DFT results

Q: What does TASK give for an O vacancy with added 2 H near the interface of SiO2 on Si0.5Ge0.5(001) strained to Si (within Si0.5Ge0.5, 0.3 Å from interface no. 1) (remark: one site in one model; shallow levels aren't counted)?
A: The stable charge across the gap of Si0.5Ge0.5 is 0.00 e.